| Formula | Symmetry | Case | Theory | Result |
|---|---|---|---|---|
| (001)-oriented SC16 AlAs surface | - | film 13.9 angstroms in thickness | DFT-PBEsol | surface energy 0.63 J/m² |
| Co3 Nb1 | P4/mmm | Pt_{Co} (site 1 of 2), 4.17% Pt doping, -2% biaxial strain in the (001) plane | DFT-PBE | density of states within about 0.4 eV of the Fermi level 1.034 states/eV per atom |
| (110)-oriented Pt1 Sc2 Zn1 surface | Fm-3m | film 6.9 angstroms in thickness | DFT (LDA) | density of states within about 0.2 eV of the Fermi level 0.892 states/eV per atom |
| ordered Ge0.7Si0.3 | Cm | neutral Ge_{Si} (site 2 of 3), 30-atom host supercell | GFN1-xTB (tight binding) | theoretical gap between filled and empty levels 0.198 eV |